hydroxylated m-ZrO2(-111) with 4.5 bridging OH per nm², reaction O-H* + Zr(NEt2)4 → O-Zr(NEt2)3* + HNEt2 (first ligand exchange), 1.33 nm² supercell | r²SCAN+rVV10 | newly formed Zr–O bond distance in the final state 1.92 angstrom
OH-terminated amorphous SiO2 (4.1 OH nm⁻²), reaction O-H* + O-Zr(NEt2)3* → (O)2Zr(NEt2)2* + HNEt2 (later ligand exchange; following O-H* + Zr(NEt2)4 → O-Zr(NEt2)3* + HNEt2; the grafted Zr is bonded to one O of the surface), 1.45 nm² supercell | r²SCAN+rVV10 (remark: may be largely strain; one patch of a glass that a learned potential made) | newly formed Zr–O bond distance in the final state 2.04 angstrom
hydroxylated bixbyite In2O3(111), with 3.4 bridging OH per nm², reaction O-H* + ZrCl4 → O-ZrCl3* + HCl (first ligand exchange), 1.78 nm² supercell | r²SCAN+rVV10 | newly formed Zr–O bond distance in the final state 1.84 angstrom